[EAM (force field)] (1 1 0)-oriented TiMo2 surface [No. 139], 8.8 Å film: surface energy = 1.87 J/m2
[HSE] (1 1 0)-oriented CoPt surface [No. 141], 9.2 Å film (remark: doubtful: it includes the strain energy of another functional's geometry): surface energy = 1.36 J/m2
[sX-LDA] (11-20)-oriented CsBiSTe surface [No. 160], 13.0 Å film (remark: doubtful: it includes the strain energy of another functional's geometry): surface energy = 0.32 J/m2
[PET-MAD-S 1.6 (machine-learned potential)] (11-20)-oriented Sn3P4 surface [No. 166], 10.2 Å film: surface energy = 0.53 J/m2
[DFT-LDA] Ga2AlAs3 [Cc], (010) surface, 10.4 Å film (remark: doubtful: it includes the strain energy of another functional's geometry): surface energy = 0.71 J/m2
[MACE-MPA-0 (machine-learned potential)] (0001)-oriented Mg4Zn3 surface [No. 176], 6.9 Å film: surface energy = 0.61 J/m2
[SCAN] (11-20)-oriented RbIrTe2 surface [No. 166], 4.1 Å film (remark: doubtful: it includes the strain energy of another functional's geometry): surface energy = 0.51 J/m2
[r²SCAN] (1 1 0)-oriented CaPtPdIn surface [No. 216], 4.7 Å film: surface energy = 0.60 J/m2
[r²SCAN] (1 1 0)-oriented Mg2Zr2Ti surface [No. 139], 8.5 Å film: surface energy = 1.46 J/m2
[EAM (force field)] (0 1 0)-oriented Fe2CoPt3 surface [No. 65], 17.0 Å film: surface energy = 2.63 J/m2
[HSE] (10-10)-oriented Y3AuZn2 surface [No. 164], 13.0 Å film (remark: doubtful: it includes the strain energy of another functional's geometry): surface energy = 1.25 J/m2
[r²SCAN] (1 1 0)-oriented Ta2RuNiSn2 surface [No. 122], 8.6 Å film: surface energy = 2.14 J/m2
[WC] NaAlSi [P4/nmm], (100) surface, 12.3 Å film: surface energy = 0.66 J/m2
[SOGGA] (1 0 0)-oriented MgLaPd2Zn surface [No. 119], 6.0 Å film (remark: doubtful: it includes the strain energy of another functional's geometry): surface energy = 1.24 J/m2
[r²SCAN] (1 0 0)-oriented ordered Ba0.5Sr0.5Al surface [No. 63], 9.0 Å film (remark: doubtful: it includes the strain energy of another functional's geometry): surface energy = 0.68 J/m2
[SOGGA] (1 1 0)-oriented GaVO4 surface [No. 63], 9.2 Å film (remark: doubtful: it includes the strain energy of another functional's geometry): surface energy = 2.05 J/m2
[vdW-DF3-opt1] (1 1 0)-oriented Sc5ZrIn4 surface [No. 123], 4.6 Å film (remark: doubtful: it includes the strain energy of another functional's geometry): surface energy = 1.22 J/m2
[GGA-PBEsol] (1 0 0)-oriented FrCuO surface [No. 63], 6.1 Å film: surface energy = 0.16 J/m2
[PET-OMat-S (machine-learned potential)] (0 0 1)-oriented NaVF4 surface [No. 14], 11.0 Å film: surface energy = 0.49 J/m2
[r2SCAN+rVV10+SOC] CsAuC2 [P4/mmm], (110) surface, 16.7 Å film: surface energy = 0.21 J/m2
[mBEEF] (10-11)-oriented RhPt2Sn4 surface [No. 166], 3.6 Å film (remark: doubtful: it includes the strain energy of another functional's geometry): surface energy = 0.84 J/m2
[HSE] MgHg3ZnTe5 [R3m], (11-20) surface, 4.5 Å film: surface energy = 0.14 J/m2
[GGA-PBEsol] (1 1 0)-oriented BeGeN2 surface [No. 122], 5.9 Å film: surface energy = 2.23 J/m2
[HISS] (1 0 0)-oriented MgPtPd4 surface [No. 65], 5.9 Å film (remark: doubtful: it includes the strain energy of another functional's geometry): surface energy = 1.55 J/m2